the reaction HI* → H* + I* on Ru(0001) precovered with 1.3 cod per nm² (1.59 nm² cell, cod: 1,5-cyclooctadiene) was studied in RPBE//rev-vdW-DF2 (remark: not checked against measurements), where its ΔE of reaction with adsorbates at infinite separation equals -2.28 eV.

An O atom (neighbours Zn at 1.88 Å (which has 3 O), Zn at 1.95 Å (5 O), Zn at 2.03 Å (4 O), In at 2.18 Å (5 O)) in a-In–Ga–Zn–O with cation ratio In:Ga:Zn = 5:1:6 (melt-quench model no. 5, without defects, 1 eV smearing, energy calibration from the experimental ZnO peak position) was studied in r²SCAN with a full core hole (remark: such values missed their lab check; a learned potential made the glass), where its energy position of peak 5 of 5 in the O K-edge X-ray absorption near-edge structure equals 545.2 eV.

Within HSE06 on r²SCAN+rVV10 geometries, tetragonal (P42/nmc) HfO2 with N on 3.12% of the anion sites and H on 3.12% of the anion sites (stress-free, Hf32O60N2H2 cell) (remark: not checked against measurements) is found to have a calculated energy band gap (counting any defect levels) of 5.34 eV.

Nb/1T-TiS2 monolayer with one upper-face S monovacancy (one Nb atom, no substrate) was studied in rev-vdW-DF2 on r²SCAN+rVV10 geometries (remark: not checked against measurements; assumes that the spin changes freely; a lower state that displaces an atom of the sheet isn't counted; a site away from the opening is lower), where its barrier to cross the sheet from its most stable binding site equals 1.52 eV.

A Ga(Si)-Na(i) pair in alpha-quartz silica (P3221) (charge +1, spin 1/2, about C1 symmetry, nucleus: Ga with 4 O at 1.75 to 1.97 Å, part of the defect, 1.97 Å from the atom with the most spin) was studied in PBEsol on HSE06 geometries (remark: HSE06, which gave the structure, may spread the hole too far), where its ⁶⁹Ga nuclear quadrupole coupling eQV_zz/h equals 47.9 MHz and its Voronoi spin population of the atom equals -0.007 electrons.

A Zr(Hf)-H(i) pair in monoclinic hafnium oxide (charge 0, spin 1/2, about C1 symmetry, nucleus: Zr with 7 O at 2.14 to 2.25 Å and 1 H at 2.34 Å, part of the defect and with the most spin) was studied in r²SCAN on HSE06 geometries (remark: this charge is never the stable one), where its Voronoi spin population of the atom equals 0.433 electrons.

An Ag(Si) center in cubic ruthenium monosilicide (Pm-3m) (Δμ_i ≤ 0 and vacancy E_f ≥ 0 as the only bounds on the rich limits, no limits from other compounds) was studied in DFT (r2SCAN) (remark: not checked against measurements; may not be converged with the cell's size), where its solution energy of Ag under Ru-rich conditions, relative to bulk Ag equals 1.93 eV and its solution energy of Ag under Si-rich conditions, relative to bulk Ag equals 2.20 eV.

Within DFT (LDA), tetragonal (P42/nmc) HfO2 co-doped with 12.5 at.% Al and 6.25 at.% W (cation basis) (σ = 0, single SQS configuration, Hf26Al4W2O64) (remark: the same calculation in r2SCAN+rVV10 missed its lab check; the tetragonal cell is distorted, and is tetragonal only on average) is found to have a total energy difference with respect to the polar Pca2_1 polymorph of -36.8 meV per formula unit.

Within DFT-PBEsol, randomly placed Si vacancies in Co2Si (Pnma) (12.0 per 100 lattice sites, or 36% of the Si sites, begun with parallel moments) (remark: any ferromagnetism of this host is weak, and may not be real; the lattice partly rebuilt itself on relaxing; a cell changed shape, which a film might not allow; not fully relaxed) is found to have a g(E_F), electronic density of states per atom at the Fermi level of 1.0 states/(eV atom).

Within HSE06 ΔSCF on r²SCAN+rVV10 geometries, a C atom (in C3H5O2; bonded to 3 H and C) of reacted EtCOOH (split into C3H5O2 (on Zr) and H (on O)) on bare (-111) surface of monoclinic ZrO2 (adsorbate coverage of 0.75 per nm²) (remark: its lab check passed, but had no case like this; other products may be lower) is found to have a C 1s core-level binding energy (CLBE, from the surface's pre-adsorption vacuum level, aligned to one measured peak) of 290.11 eV.

The etch step (*N)3SiF + HF(g) → (*N)2SiF2 + *NH (HF breaking the Si-N back bond) on a-Si3N4 (NH2 areal density = 4.3 nm⁻², NH areal density = 4.3 nm⁻²) (at the Si atom initially bonded to one F (1.61 Å) and three N (1.74, 1.74, 1.75 Å), 1.75 Å bond cleaved, 1.16 nm² surface cell) was studied in r²SCAN+rVV10 (remark: not checked against measurements; a proton is already shared or passed in the adsorbed state; one patch of a glass that a learned potential made; one site of one small amorphous model; the surface is metastable, as it has a lower form), where its E_ads of the reactant (negative if bound) equals -0.89 eV.

Within r²SCAN+rVV10, RuCp2 adsorbed on fluorinated α-Al2O3(1-102), with 8.2 terminal F and 8.2 bridging F per nm² (molecular adsorption, coverage 0.82 nm⁻²) (remark: the clean slab may have lower forms; the surface is metastable, as it has a lower form; a bond of the surface opens) is found to have a Bader net charge on the adsorbed molecule or its fragments of 0.27 e and a vacuum level shift upon adsorption of -3.06 eV.

A Si dangling bond (backed by three Si, a centre of the Pb family) near the interface of SiO2 on strained Si0.75Ge0.25(110), lattice-matched in-plane to Si (0.7 Å into the Si0.75Ge0.25 from interface 2, total charge -1, reaction: Si-H + H in a bond of the channel → bare Si + H2) was studied in HISS (remark: one path at one site in one model; the bonds that change differ from those named; the same calculation in HSE06 missed its lab check), where its energy of the initial state relative to the neutral dangling bond alone, H2 in the gas and an electron at the conduction edge of Si0.75Ge0.25 equals 0.73 eV and its energy of the final state relative to the neutral dangling bond alone, H2 in the gas and an electron at the conduction edge of Si0.75Ge0.25 equals 0.53 eV.

Within HISS, an Au(Si)-S(Si) pair in silicon-I (net magnetization 2 μB (q = +1), 1 μB (q = 0)) (remark: the spin is unsure; such values missed their lab check) is found to have an E_em for electron capture at q = +1 (vertical, if radiative) of 0.56 eV, a vertical defect-to-conduction-band transition energy, initial charge 0 of 0.91 eV, a classical (Franck-Condon) emission energy for radiative hole capture at charge 0 of 0.51 eV and a vertical optical transition energy for hole ionization at q = +1 of 0.86 eV.

Within RPBE ΔSCF on r²SCAN+rVV10 geometries, a surface Co atom (bonded to 9 Co, and to Ga of the adsorbate; level with the adsorbate-free surface's top heavy atom; one of 3 alike) beside the adsorbed product of the step GaMe3 → GaMe2* + Me* on adsorbate-free Co(0001) (adsorbate coverage of 1.19 per nm²) (remark: its lab check passed, but had no case like this; the product may have lower forms; about the mean of a spin-split line) is found to have a Co 2p3/2 relative binding energy (substrate line set to zero) of -0.10 eV.

the gas-phase ion-pair formation e⁻ + TaCl(NMe2) → TaCl⁻ + NMe2⁺ (rearranged) + e⁻ was studied in ωB97M-V//ωB97X-D3(BJ) (remark: not checked against measurements; a ground state's spin is unsure; spin-contaminated), where its thermochemical onset at 0 K equals 8.82 eV.

the aqueous cleavage of the Si-P bond of SiH2(OH)-PH2 (a cluster model of phosphorus-doped silicon) by HF2⁻ with NH4⁺ (1 M pre-complexed etchant, +3 explicit H2O, associative route) was studied in ωB97M-V/SMD//B3LYP-D4 (remark: this method missed its lab check; the change with temperature is unreliable), where its overall free-energy barrier ΔG‡ (80 °C, largest climb from the reactants or any earlier minimum) equals 68.5 kJ/mol and its base-10 logarithm of the per-bond Eyring rate in s⁻¹ at 80 °C and a pre-associated etchant concentration of 1 mol L⁻¹ equals 2.7.

Within DFT (r2SCAN), cubic gallium antimonide (F-43m) (uniaxial deformation normal to the (100) planes, Poisson effect suppressed) is found to have a true stress in tension at 18% strain of 11.2 GPa, a true stress in tension at 21% strain of 12.2 GPa, a true stress in tension at 24% strain of 12.9 GPa, a true stress in tension at 27% strain of 13.4 GPa, a true stress in tension at 30% strain of 13.7 GPa and a true stress in tension at 33% strain of 13.8 GPa.

Within RPBE, cubic boron arsenide (F-43m) ([100] compression with full transverse and shear relaxation) is found to have a σ_true (compression positive) at compressive strain ε = 0.8% of 1.89 GPa, a σ_true (compression positive) at compressive strain ε = 2% of 4.72 GPa, a σ_true (compression positive) at compressive strain ε = 4% of 9.32 GPa, a σ_true (compression positive) at compressive strain ε = 6% of 13.8 GPa, a σ_true (compression positive) at compressive strain ε = 8% of 17.9 GPa and a σ_true (compression positive) at compressive strain ε = 10% of 21.4 GPa.

Within LAK on r²SCAN geometries, an O atom (bonded to 1 In, 1 Ga and 1 Zn; 3.48 Å from the defect) at interstitial H (charge -1; as a hydroxyl; nearest metals Zn at 2.5 Å, In at 2.6 Å, In at 2.6 Å, Ga at 2.6 Å and In at 2.9 Å) in a-In–Ga–Zn–O with cation ratio In:Ga:Zn = 3:1:1 (remark: such values missed their lab check; a learned potential made the glass; metals trap two of the electrons, and in HSE06 such forms are almost never as stable as charge +1; includes a lasting rearrangement of the glass) is found to have an oxygen-17 quadrupolar coupling C_Q of 4.12 MHz.

Within HISS, an O vacancy near the interface of a-HfO2 on ML WSe2 (a-HfO2 side, 2.0 Å from interface 1, site with 3 Hf nearest neighbors) (remark: one site in one model; a metastable level in HSE06; the same calculation in HSE06 missed its lab check) is found to have a trap level E_t(+1/0) measured from E_V of the WSe2 monolayer of 1.72 eV.

Within DFT (r2SCAN), an O atom (neighbours Zn at 1.97 Å (which has 4 O), Zn at 2.00 Å (3 O), Zn at 2.06 Å (4 O), Zn at 2.16 Å (4 O); 1.76 Å from the defect) at an O vacancy holding one H (charge -1; as H on metal; the missing O was bonded to 1 Ga and 3 Zn; nearest metals Ga at 1.7 Å, Zn at 1.8 Å, Zn at 2.3 Å, Zn at 2.6 Å and Zn at 3.1 Å) in a-GaZnO (Ga:Zn = 1:5) (remark: not checked against measurements; a learned potential made the glass; it may ionize in a larger cell; metals trap two of the electrons, and in HSE06 such forms are almost never as stable as charge +1; without the cell's charged background, about 0.2 eV higher per unit of positive charge; with the core hole its sign may differ) is found to have an initial-state chemical shift of the O 1s binding energy from its mean in the defect-free film of -0.54 eV and an initial-state chemical shift of the O 1s XPS binding energy from the same atom's defect-free value of -0.73 eV.

Within LAK with a full core hole on r²SCAN geometries, an O atom (neighbours Ga at 1.83 Å (which has 4 O), Ga at 1.86 Å (4 O), In at 2.17 Å (5 O); 2.64 Å from the defect) at an O vacancy (charge 0; the missing O was bonded to 2 In and 2 Ga; nearest metals Ga at 1.5 Å, In at 1.8 Å, In at 2.2 Å, Ga at 2.5 Å and Ga at 3.7 Å) in amorphous In-Ga oxide (In:Ga = 1:2) (remark: such values missed their lab check; a learned potential made the glass) is found to have an O K-edge onset energy relative to that of the same atom in the defect-free cell of -0.24 eV and an O K-edge absorption centroid shift relative to the same atom without the defect of -0.23 eV.

Within r²SCAN+rVV10, magnesium and molybdenum co-doped zinc blende AlN, 6.25 at.% Mg and 2.08 at.% Mo on the cation sublattice (σ = 0, single SQS configuration, Al44Mg3MoN48) is found to have an average Bader charge of Al of 2.49 e, an average Bader charge of Mg of 1.69 e, an average Bader charge of Mo of 2.26 e and an average Bader charge of N of -2.44 e.

Within DFT (r2SCAN), fluorine impurity at the CSL Σ5 (210)[001] symmetric tilt boundary in fcc gold (area per solute atom of 0.76 nm²) (remark: only its sign was checked against measurements) is found to have a Rice-Wang strengthening energy per solute atom (positive = strengthening, negative = embrittling), solute in its most stable site on either fracture surface of -0.80 eV and a change in the Griffith work of interfacial separation due to the solute (most stable site on either fracture surface) of -0.17 J m-2.

an intermediate of the gas-phase reaction Ru(C2H5)Cp(CO)2 + C6H5OH → Ru(OC6H5)Cp(CO)2 + C2H6 (singlet, in which the incoming O or N is bound to a CO's carbon; second reactant: a molecular model of a phenolic hydroxyl; surface modeled: an oxidised carbon mask, or a resist) was studied in ωB97M-V//ωB97X-D3(BJ) (remark: not checked against measurements), where its enthalpy at 298 K with respect to the infinitely separated reactants equals 61.1 kJ/mol.

Within PBE0-D3(BJ)//ωB97X-D3(BJ), the homogeneous gas-phase protolytic reaction between W(CH3O)2Br3 and CH3OH producing W(CH3O)3Br2 and HBr (remark: the same calculation in ωB97M-V missed its lab check on transition metals' reaction enthalpies; strong spin-orbit coupling is left out) is found to have a ΔH_rxn at 298 K of 18.8 kJ/mol.

V_O near the Al2O3/In0.5Ga0.5As(001) interface (As-terminated In0.5Ga0.5As) (1.8 Å into the amorphous Al2O3 from interface 1, the upper As-terminated (001) face of In0.5Ga0.5As against Al2O3, total charge 0, reaction: the O vacancy + H2 → 2 H on its cations) was studied in hybrid DFT (HSE06) (remark: one path at one site in one model; an end point may not be fully relaxed; the path dips below its start; not checked against measurements), where its forward energy barrier equals 0.14 eV and its reaction energy (negative = exothermic) equals -1.64 eV.

Within harmonic transition-state theory on optB88-vdW//rev-vdW-DF2, the reaction Pt(CH2CHCH2)2* → Pt(CH2CHCH2)(CH2CHCH)* + H* on Si-terminated PtSi(011) (axes b < a < c) precovered with 2.5 H per nm² (slab area 1.58 × 10⁻¹⁴ cm² per cell) (remark: the same calculation in rev-vdW-DF2 missed its lab check on clean surfaces' barriers; the barrier may be too low, as DFT didn't follow the whole path; may be too fast, as any rise to the separated fragments isn't counted) is found to have a lg(k_fwd/s⁻¹) at 200 °C of 4.3, a lg(k_fwd/s⁻¹) at 300 °C of 5.8, a lg(k_fwd/s⁻¹) at 400 °C of 6.9 and a decadic logarithm of the reactive sticking coefficient at 300 °C in the absence of blocking by the layer of 0.0.

Within DFT (r2SCAN), a Te(i) center in sphalerite-type cadmium telluride (charge 0, atom: Cd with 5 Te at 2.80 to 3.56 Å, 2.9 Å from the defect) is found to have a ground-state Bader charge of Cd of 0.62 e and a shift in the QTAIM atomic charge of Cd from its value in the defect-free crystal of 0.02 e.

Within DFT-PBEsol, Co at the coincidence interface of Ir(111) with bcc Ta(110) (one impurity atom per 0.77 nm², near-coincidence match of 6:5 surface cells, in-plane rotation 19.5°, misfit accommodated by straining the tantalum 0.8% and -1.3%) (remark: not checked against measurements; an idealized interface, with no sites tried inside the Ta) is found to have a segregation energy at the most stable site, relative to a substitutional site in bulk Ir (negative = favorable segregation) of -0.06 eV.

Within r²SCAN+rVV10, monoclinic HfO2 (P21/c) alloyed with Y and V at 6.25% and 6.25% of the metal sites, respectively (σ = 0, single SQS configuration, Hf28Y2V2O64) is found to have an average effective coordination number of O of 3.2 and an average bond length l_av of O of 2.095 Å.